DFT results

| compound | space group | case | theory | remark | result |
|---|---|---|---|---|---|
| Br6KNaTe | P312, no. 149 | neutral interstitial Li atom, 27-atom cell | TASK | - | net spin moment of the cell 1 μB; largest spin moment on one atom 0.135 μB |
| Ge2O7ScY | C2, no. 5 | neutral vacancy on the Ge sublattice, 33-atom cell | GGA-PBEsol | doubtful | net spin moment of the cell 2 μB; largest spin moment on one atom 1.064 μB |
| OZr4 | R-3, no. 148 | neutral vacancy on the O sublattice (site 2 of 2), 30-atom cell, Zr-rich | TM | doubtful: it includes the strain energy of another functional's geometry | defect formation energy 0.05 eV |
| Ca2In2Bi3 | C2/m | - | optB88-vdW | - | density of states within about 0.2 eV of the Fermi level 0.266 states/eV per atom |
| S4TeZr | P2/m, no. 10 | two-dimensional crystal, 4 layers | HSE06+D3 | - | cleavage energy 0.25 J/m2 |
| F6MgRa2 | I4/mmm, no. 139 | neutral vacancy on the Ra sublattice, 45-atom cell | DD-RSH-CAM | - | net spin moment of the cell 2 μB; largest spin moment on one atom 0.487 μB |
| As3TaW | C2/m, no. 12 | (100)-oriented surface, 5.5 Å film | GGA-PBEsol | - | work function 4.95 eV |
| CsTlTeSe2 | C2/m | (010) surface, 5.4 Å film | PBEsol+D3(BJ) | - | electron affinity 2.54 eV |